We ran r²SCAN on the trigonal Ta2N (10-10) surface (space group P-3m1) (slab thickness = 13.4 Å) and found that its work function Φ is 4.09 eV.
When monoclinic ordered SiSe1.5S0.5 (space group C2) is calculated with SevenNet-l3i5+D3(BJ) (machine-learned potential), the transverse elastic wave velocity in the polycrystal is 2.150 km s⁻¹ and the θD from elastic constants is 245.6 K.
When the (001) surface of Ti3CuAl2 (space group P2/m) (13.6 Å film) is calculated with LDA (remark: doubtful), the work function Φ is 4.62 eV.
When the neutral Zn vacancy (site 3 of 3) in trigonal ordered Cd0.5Zn0.5O (space group P3m1) (36-atom supercell, referenced to the pure elements) is calculated with GGA-PBEsol, the E_f is 5.32 eV.
We ran GGA-PBEsol on an Al atom occupying a Si lattice site (next to 4 C) in trigonal Ge2SiC (space group P3m1) (1 of 8 replaced) and found that its average DOS within approximately ±0.4 eV of the Fermi level is 0.146 states/eV per atom.
When a neutral Al antisite on the Cu site in orthorhombic CuAl2 (space group Cmmm) (calculated in a cell of 36 atoms) is calculated with GGA-PBEsol, the mean outward displacement of first-shell atoms from the defect site is 0.052 Å and the maximum displacement of a host atom from its unrelaxed position is 0.178 Å.
When trigonal PtAs2 (space group P-3m1) is calculated with GGA-PBEsol, the average DOS within approximately ±0.2 eV of the Fermi level is 0.458 states/eV per atom and the mean Fermi velocity ⟨vF⟩ is 9.822 10⁵ m/s.
When the (11-20) surface of CoCu (space group P-6m2) (6.1 Å film) is calculated with GGA-PBEsol, the net magnetization is 0.86 μB per atom.